Simulation summary

[r²SCAN+rVV10 with HSE06 band edges] MgO(100) deposited on ZnSe(100), lattice match 2: valence-band edge of MgO above that of ZnSe = -1.88 eV, conduction-band edge of MgO above that of ZnSe = 2.48 eV
[r²SCAN with HSE06 band edges] Pt3Y on top of amorphous HfSiO4 (remark: a learned potential made the glass; doubtful): barrier height ΦBp = 4.29 eV
[DFT (r2SCAN)] Zr3AlO (Pm-3m, No. 221) (remark: the magnetic order is undecided): magnetization M = 0.15 Bohr magnetons per atom
[DFT (r2SCAN)] Mg3Zn3In2N2S6 (Pca21): E_f = -0.97 eV atom⁻¹